When a Zn atom (neighbours O at 1.90, 1.95, 2.03 and 2.30 Å; H at 1.76 Å; nearest metal Ga at 2.90 Å; 1.76 Å from the defect) at interstitial H (charge 0; as H on metal; nearest metals Zn at 1.8 Å, In at 2.7 Å, In at 3.0 Å, Zn at 3.4 Å and Zn at 3.5 Å) in low-density amorphous InGaZnO4 (5.24 g/cm³) is calculated with LAK on r²SCAN geometries (remark: a learned potential made the glass; this form is never the stable one in HSE06), the local s spin magnetization inside the PAW sphere is -0.008 electrons, the p component of the local spin magnetization in the PAW sphere is 0.028 electrons and the n_d↑ − n_d↓ in the atom's PAW sphere is 0.075 electrons. We ran HSE06 on r²SCAN geometries on an O atom (neighbours Ga at 1.89 Å (which has 3 O), Zn at 1.98 Å (4 O), Zn at 2.07 Å (4 O), In at 2.27 Å (6 O); 2.43 Å from the defect) at an O vacancy (charge 0; the missing O was bonded to 2 Ga and 1 Zn; nearest metals Ga at 1.4 Å, Ga at 1.4 Å, Zn at 2.1 Å, In at 3.1 Å and Zn at 3.2 Å) in amorphous In-Ga-Zn-O (In:Ga:Zn = 1:1:2) (remark: such values missed their lab check; a learned potential made the glass) and found that its ¹⁷O NMR quadrupolar coupling parameter C_Q is -2.63 MHz and its η_Q is 0.85. We ran r2SCAN on a nitrogen–nickel defect pair (N_Si–Ni_i) in diamond cubic silicon (space group Fd-3m) (charge +1, Cs symmetry, local vibrational mode: the only one found about its light atoms) (remark: the structure may be metastable in r2SCAN; further local modes may be missing) and found that its harmonic vibrational frequency is 630 cm-1, its harmonic wavenumber for a supercell of 64 lattice sites with single-k-point sampling is 632 cm-1 and its harmonic vibrational frequency with the defect's ¹⁴N replaced by ¹⁵N is 613 cm-1. We ran PBEsol on interstitial N at the coherent interface of C54 TiSi2(001) with O-terminated α-quartz SiO2(0001) (one solute atom per 0.59 nm², matched at 1:1 surface cells, rotated by 0.1°, SiO2 strained by -2.9% and -3.4%, with a the shortest axis and c the longest) (remark: the same calculation in r2SCAN missed its lab check; an idealized interface, with no sites tried inside the SiO2; the conductor would break within itself first; the fracture surfaces are metastable; the bare oxygen-rich face may have a lower form) and found that its change in ideal work of separation per segregant atom, Rice-Wang thermodynamic model, segregant on the TiSi2 fracture surface (negative if embrittling) is -0.10 eV. We ran PBEsol ΔSCF on r²SCAN+rVV10 geometries on a surface Ga atom (bonded to 3 O, and to Cl of the adsorbate; 0.1 Å below the adsorbate-free surface's top heavy atom; one of 2 alike) beside the adsorbed product of the step MoO2Cl2 → MoO2Cl* + Cl* on pristine (010) facet of β-phase Ga2O3 (adsorbate coverage of 0.73 per nm²) (remark: its lab check passed, but had no case like this; the surface is metastable, as it has a lower form; its calibration, in a metal, may not carry over; the product may have lower forms) and found that its Ga 2p3/2 core-electron binding energy (CEBE) from the adsorbate-free substrate's vacuum level on a scale anchored to one measured line is 1123.54 eV. We ran optB88-vdW//r²SCAN+rVV10 on the reaction O-H* + RuO4 → O-RuO3(OH)* at a full inhibitor layer of 1,3-dimethylimidazol-2-ylidene (bound by IMe + H* → C5H9N2*; 0.7 per nm²) on amorphous SiO2 with 4.1 OH per nm² (1.45 nm² cell) (remark: not checked against measurements; one patch of a glass that a learned potential made; the slab has a lower form) and found that its apparent activation energy relative to the separated reactants is 0.72 eV, its activation barrier from the adsorbed state is 1.39 eV, its transition-state destabilization by the inhibitor (positive if raised), inhibited minus uninhibited surface at their respective best sites is 0.19 eV and its E(adsorbed products) − E(separated reactants) is 0.40 eV. We ran rev-vdW-DF2//r²SCAN+rVV10 on the reaction 1/2 Cl2(g) → Cl(surface) on TiN(100) surface carrying 2.8 adsorbed chlorine atoms per nm², with no adsorbates beforehand (cell area 0.71 nm²) (remark: not checked against measurements) and found that its mean reaction energy between zero coverage and this coverage is -2.41 eV and its mean energy change of the reaction on going from 1.4 nm⁻² to this coverage is -2.31 eV. We ran r2SCAN on a Zn atom (bonded to 5 O; to 4 O without the defect; 3.94 Å from the defect) at interstitial H (charge -1; as a hydroxyl; nearest metals Zn at 2.4 Å, Zn at 2.5 Å, In at 2.5 Å, Zn at 2.5 Å and In at 2.9 Å) in amorphous In-Ga-Zn-O (In:Ga:Zn = 5:1:6) (remark: such values missed their lab check; a learned potential made the glass; metals trap two of the electrons, and in HSE06 such forms are almost never as stable as charge +1; includes a lasting rearrangement of the glass) and found that its QCC C_Q for Zn-67 is 8.6 MHz and its η_Q is 0.66.